Computed values

We ran WC on the (100) surface of Pb4CdS3Se2 (I4mm) (4.2 Å film) (remark: doubtful: it includes the strain energy of another functional's geometry) and found that its specific surface energy is 0.28 J m-2.